First-principles data

When Ga<sub>2</sub>Al<sub>2</sub>Te<sub>3</sub>SSe<sub>2</sub> (space group P1, triclinic) is calculated with r2SCAN, the average distance d<sub>avg</sub> from Te to the 2 nearest atoms is 2.606 Å. We ran r2SCAN+D3(BJ) on PoTe3Se8 (space group C2) and found that its average distance d<sub>avg</sub> from Te to the 2 nearest atoms is 2.617 Å and its average distance d<sub>avg</sub> from Po to the 2 nearest atoms is 2.725 Å. We ran r2SCAN on Al<sub>2</sub>TeS<sub>2</sub> (space group Cc, monoclinic) and found that its average distance d<sub>avg</sub> from Te to the 2 nearest atoms is 2.523 Å and its average distance d<sub>avg</sub> from S to the 2 nearest atoms is 2.312 Å. When Ba<sub>2</sub>Ga<sub>4</sub>Te<sub>5</sub>Se<sub>3</sub> (space group Pm, monoclinic) is calculated with HSE06, the average distance d<sub>avg</sub> from Te to the 2 nearest atoms is 2.633 Å and the average distance d<sub>avg</sub> from Se to the 2 nearest atoms is 2.439 Å. We ran r2SCAN on GaAlTeSSe (space group P1, triclinic) and found that its average distance d<sub>avg</sub> from Te to the 2 nearest atoms is 2.584 Å.